Computed values

- CuZn2AlSe4 (I-42m): DFT (PBEsol) (remark: doubtful) ⟨ε∞⟩ 7.963, direction-averaged lattice contribution to the thermal conductivity at room temperature 9.884 W/(m·K), lattice contribution to the thermal conductivity normal to the c axis at room temperature 9.829 W/(m·K), κph ∥ c at room temperature 9.996 W/(m·K), isotopically pure lattice thermal conductivity κ_pure at room temperature, averaged over x, y and z 10.14 W/(m·K), directionally averaged long-wavelength refractive index 2.822